First-principles data

RuO3/Ru(0001) / optB88-vdW//rev-vdW-DF2 (remark: the same calculation in rev-vdW-DF2 missed its lab check on binding energies) / G_ads (harmonic), 10 Pa, 200 °C -3.44 eV / G_ads (harmonic), 10 Pa, 300 °C -3.15 eV / G_ads (harmonic), 10 Pa, 400 °C -2.87 eV
monoclinic hafnium dioxide (P2_1/c), defect pair of a C dopant on an O site and a Li interstitial (C_O–Li_i), most stable geometry for each charge state / HSE06 (remark: not checked against measurements) / formation energy change ΔE_form at the VBM for defect charge -1 and a -1.5% hydrostatic change in cell volume 192 meV / formation energy change ΔE_form at the VBM for defect charge -1 and a +1.5% hydrostatic change in cell volume -163 meV / change in defect formation energy at -2% biaxial strain in the (001) plane for charge state -1, with the Fermi level at the VBM 374 meV / change in defect formation energy at +2% biaxial strain in the (001) plane for charge state -1, with the Fermi level at the VBM -303 meV / ΔE^f (q = -1, E_F = E_v, σ ∥ [100], ε = -1%) 133 meV / ΔE^f (q = -1, E_F = E_v, σ ∥ [100], ε = +1%) -126 meV
(110) surface of α-PdCl2, reaction Pd(CO)* + 2 Cl* → Pd vacancy + PdCl2(CO)(g) at a top Pd atom (originally bonded to 4 Cl), simulation cell with a 1.55 nm² cross-section parallel to the surface / HSE06-D3(BJ)//r2SCAN+rVV10 (remark: not checked against measurements) / ΔE_des of the etch product 3.91 eV
interstitial O at the coincidence interface of NiAl(110) with O-terminated α-quartz SiO2(0001), lowest-energy site, one solute atom per 1.74 nm², 15:8 surface unit cell match, twist angle 30°, SiO2 strain 2.9% and 0.8% / r²SCAN (remark: an idealized interface, with no sites tried inside the SiO2; the partner has distorted) / nearest Al neighbor distance of the O solute 1.84 angstrom / nearest Ni neighbor distance of the O solute 1.97 angstrom / Bader partial charge of the O impurity atom -1.68 e / Voronoi volume of the O solute 10.3 Å3
otherwise clean Si(001)-2×1, reaction C3H7* → H* + C3H6(g) (β-hydride elimination; the group's β H atom goes to the Si atom that bore the alkyl) at the two atoms of one dimer (Si-C3H7 and Si-H), 2.36 nm² cell / RPBE//r2SCAN+rVV10 (remark: not checked against measurements) / reaction energy with products at infinite separation 0.95 eV
reaction CH3CH2CHC* → CH3CHCHC* + H* on Si-terminated ZrSi2(021) (axes c < a < b) / RPBE//rev-vdW-DF2 (remark: not checked against measurements) / reaction energy at infinite separation of the adsorbed species -0.14 eV
Al on W's site in amorphous WSi2, mean over sites / PBEsol on r2SCAN geometries (remark: not checked against measurements; a learned potential made the glass) / energy of substitution with Al and W chemical potentials taken from the bulk elements 1.00 eV
F_O in amorphous In-Zn oxide (In:Zn = 2:1), charge -1, as a fluoride ion, with two electrons trapped near it, with F bonded to Zn at 1.98 Å, Zn at 2.16 Å, Zn at 2.47 Å / r²SCAN (remark: a learned potential made the glass; the ion has left its site, so it's more like an interstitial near a neutral vacancy; in a larger cell the conduction band may take its electrons) / highest harmonic wavenumber of the defect with the host atoms frozen 381 cm^-1 / QTAIM charge of that F atom -0.82 e
CHOH(ads) → CH(ads) + OH(ads) on mixed-terminated (Si/Ti) Ti5Si3(0001) / rev-vdW-DF2 (remark: not checked against measurements; the program warned about an electronic state) / reaction energy at infinite separation of the adsorbed species -2.40 eV
amorphous carbon-doped silicon oxide (SiCOH) with a methyl/Si molar ratio of two thirds (represented by Si27C18O45H54), reaction Si-O + HBr → Si-Br + H-O of one molecule with one Si-O bond, one bond selected for low E_TS, r = 1.65 Å, θ(Si–O–Si) = 127°, nearest neighbors of attacked Si: 3 O and 1 C, of leaving O: 2 Si / r2SCAN+rVV10 (remark: this method missed its lab check on reaction energies; the glass is a bond-switching model) / overall reaction energy from the free gas molecule and guest-free glass to the product (negative if downhill) 0.08 eV
alpha-quartz SiO2 (P3221), interstitial Au / r2SCAN with HSE06 band edges (remark: a lower state may be missing; spin-orbit coupling matters here, and is left out; less sure for a partly filled d or f shell; the host's gap may be too narrow) / (+/-) thermodynamic transition level above the valence band edge 4.96 eV / (+/-) thermodynamic transition level below the conduction band edge 2.84 eV
CH2CHCHC adsorbed on the Co/Si-terminated CoSi(100) surface / optB88-vdW//rev-vdW-DF2 (remark: the same calculation in rev-vdW-DF2 missed its lab check) / formation energy with CH4(g) and H2(g) as reference states 4.28 eV
Zn and Ti co-doped wurtzite GaN (4.17% and 4.17% of cation sites, respectively), stress-free, Ga44Zn2Ti2N48 SQS supercell, one configuration / r2SCAN+rVV10 (remark: not checked against measurements) / static k value perpendicular to the c-axis at fixed strain 9.95 / static dielectric constant along c at fixed strain 11.17
OH/NH-covered β-Si3N4(0001), with 6.0 OH nm⁻² and 6.0 NH nm⁻², reaction O-H* + MoCl5 → O-MoCl4* + HCl at a full inhibitor layer of (dimethylamino)trimethylsilane (bound by SiMe3(NMe2) + H* → SiC3H9* + C2H7N; 2.0 per nm²), 10 Pa gas pressure, 1.50 nm² cell / transition-state theory on HSE06-D3(BJ)//r2SCAN+rVV10 (remark: not checked against measurements; from a constrained structure, not a true saddle; the slab has a lower form; with estimated vibrations) / activation energy for reaction out of the adsorbed state from the Arrhenius equation at 400 °C 1.81 eV / log10 of the rate constant from the adsorbed state in s⁻¹ at 400 °C -1.4 / log10 of the reactive uptake coefficient at 400 °C -14.7
a 5-layer stack of WSe2 in AbA BaB CbC BcB CbC stacking, sites lettered from the bottom, anions in capitals / rev-vdW-DF2 with spin-orbit coupling (remark: not checked against measurements) / mean electrostatic potential at the atomic positions in layer 2 referenced to that in layer 1 (bottom layer counted first) 10.7 mV / mean electrostatic potential at the atomic positions in layer 3 referenced to that in layer 2 (bottom layer counted first) 51.0 mV / mean electrostatic potential at the atomic positions in layer 4 referenced to that in layer 3 (bottom layer counted first) 0.4 mV / mean electrostatic potential at the atomic positions in layer 5 referenced to that in layer 4 (bottom layer counted first) -9.3 mV
zinc-blende ZnSe (F-43m), Mg on Zn's site, neutral, 1e20 defects/cm³ / HSE06 (partly with r2SCAN force constants) + T-matrix and Boltzmann transport (remark: the same calculation in r2SCAN missed its lab check) / mean rate of pure mass-difference scattering of phonons by defects at 0.5 THz 0.0072 ns⁻¹ / mean rate of pure mass-difference scattering of phonons by defects at 1 THz 0.14 ns⁻¹ / mean rate of pure mass-difference scattering of phonons by defects at 1.5 THz 1.1 ns⁻¹ / mean rate of pure mass-difference scattering of phonons by defects at 2 THz 6.7 ns⁻¹ / mean rate of pure mass-difference scattering of phonons by defects at 3 THz 41 ns⁻¹
hcp-Ti STGB (11-21)[1-100] with O solute, 1 solute atom per 0.74 nm² / r²SCAN (remark: this method missed its lab check) / E_seg at the most stable segregation site, relative to an interstitial site in bulk Ti (negative if bound) 0.02 eV
Hf0.5Zr0.5O2 in the orthorhombic Pbcn structure with 3.12% Ce substitution on the cation sublattice, stress-free, Zr16Hf15CeO64 SQS supercell, one configuration / PBEsol / pseudocubic short-axis length 4.968 angstrom / pseudocubic lattice parameter b_pc, with a_pc ≤ b_pc ≤ c_pc 5.204 angstrom / maximum pseudocubic lattice parameter 5.687 angstrom
bare CoSi2(111), ending in a Si-Co-Si trilayer, surface Si atom (bonded to 3 Co and 2 Si, and to Sn of the adsorbate; 0.1 Å below the adsorbate-free surface's top heavy atom) beside reacted Sn(NMe2)4 (split into C6H18N3Sn (on Co and Si) and C2H6N (on Si)), coverage 0.91 per nm² / r2SCAN on r2SCAN+rVV10 geometries (remark: other products may be lower) / ground-state partial charge on Si from Bader analysis 0.34 e / Si Bader charge (core-hole state, incl. hole charge) -0.57 e
Si3Ge:Te (P-4m2, 12.5% of Ge sites, [Te] = 1.5×10²¹ cm⁻³), neutral dopants arranged periodically in an ordered alloy, fixed undoped r2SCAN cell, without spin-orbit interaction / TASK on r2SCAN geometries (remark: not checked against measurements) / E_F relative to the CB edge (undoped host, rigid bands, equal number of added electrons) 0.806 eV / g(E_F) of the undoped host in the rigid-band model at equal electron concentration 9.1e+21 per eV per cm³
reaction Ni(tmeda)Cl* + AlH(CH3)2Cl* → NiH(tmeda)Cl* + Al(CH3)2Cl* on Al/Ni-terminated NiAl(110), tmeda: tetramethylethylenediamine / harmonic transition-state theory on optB88-vdW//rev-vdW-DF2 (remark: the same calculation in rev-vdW-DF2 missed its lab check on barriers; an earlier saddle may be higher; further bonds break past the saddle) / log10 of the forward rate constant in site⁻¹ s⁻¹ at 200 °C and unit coverages 12.7 / log10 of the forward rate constant in site⁻¹ s⁻¹ at 300 °C and unit coverages 12.6 / log10 of the forward rate constant in site⁻¹ s⁻¹ at 400 °C and unit coverages 12.5 / log10(k_rev/s⁻¹) at 300 °C, per site at unit coverages 6.7
gaseous NbMe2, name: dimethylniobium / ωB97M-V without VV10//ωB97X-D3(BJ) (remark: not checked against measurements) / mean static electronic polarizability ⟨α⟩ 13.6 Å3
gaseous Mo(Me-amd), name: (N,N'-dimethylacetamidinato)molybdenum / B2GP-PLYP-D3(BJ)//ωB97X-D3(BJ) (remark: the quartet is spin-contaminated, so the true gap may differ much) / E_elec(S = 3/2) − E_elec(S = 5/2) 0.38 eV
CuAu-ordered GaAlAs2 (P-4m2), interstitial P, an ordered alloy / r2SCAN with HSE06 band edges (remark: a lower state may be missing; a charge may not be stable) / (+/0) thermodynamic transition level above the valence band edge 0.77 eV / (+/0) thermodynamic transition level below the conduction band edge 1.07 eV / (0/-) thermodynamic transition level above the valence band edge 0.82 eV / (0/-) thermodynamic transition level below the conduction band edge 1.02 eV